Calculated properties

| compound | space group | functional | calculated direct band gap [eV] |
|---|---|---|---|
| NaAuF2 | R-3m | HSE06 | 4.21 |